r²SCAN predicts that Fe9Mo2Nb (R-3m) has a magnitude of CQ(Mo) of 1.87 MHz and a maximum molybdenum nuclear quadrupole resonance (NQR) frequency of 0.561 MHz. r²SCAN predicts that TiV4W3 (P4/mmm) has a single-crystal elastic constant C11 of 288 GPa, a single-crystal elastic constant C12 of 193 GPa, a single-crystal elastic constant C13 of 157 GPa, a single-crystal elastic constant C33 of 335 GPa, a single-crystal elastic constant C44 of 38.9 GPa and a single-crystal elastic constant C66 of 86.6 GPa. r²SCAN gives Hf6IrIn2 (P-62m) a R(450 nm) of 46 %, a R(550 nm) of 48 %, a R(633 nm) of 49 % and a R(650 nm) of 50 %. r²SCAN+rVV10 predicts that C6H7CdI2NO (P-1) has an electron band mass of 3.90 m0. r²SCAN+U+rVV10 predicts that AuI6Mn (C2/m) has a saturation magnetization of 0.15 T and an electron spin polarisation at εF of 77 %. r²SCAN+U gives CaWSbO6 (C2/c) a valence-band separation Ev1 − Ev2 within the VBM spin channel of 0.00 eV. r²SCAN gives Fe4Ga9Y11 (Cmmm) a 4d-projected electron count per Y site in the occupied bands of 2.2, a centre of gravity of the occupied Y 4d states with respect to the Fermi energy of -1.91 eV, a 3d-projected electron count per Fe site in the occupied bands of 6.8, a centre of gravity of the occupied Fe 3d states with respect to the Fermi energy of -1.87 eV, a 4s-projected electron count per Ga site in the occupied bands of 1.2 and a centre of gravity of the occupied Ga 4s states with respect to the Fermi energy of -6.35 eV. r²SCAN gives Mg8Ir2Bi3 (Cmmm) a Bader volume averaged over Mg sites of 7.7 Å³, a Bader volume averaged over Ir sites of 51.9 Å³ and a Bader volume averaged over Bi sites of 44.4 Å³.